Simulation summary

The reaction O-H* + SiMe2(nOct)(NMe2) → O-SiMe2(nOct)* + HNMe2 (SiMe2(nOct)(NMe2) = (dimethylamino)dimethyl(octyl)silane) on amorphous HfO2 with 6.7 OH/nm² (2.39 nm² supercell) was studied in ωB97M-V//r2SCAN+rVV10 (remark: r2SCAN+rVV10 missed its lab check on barriers; a lower path may exist; one patch of a glass that a learned potential made), where its ETS relative to the separated reactants equals -0.36 eV.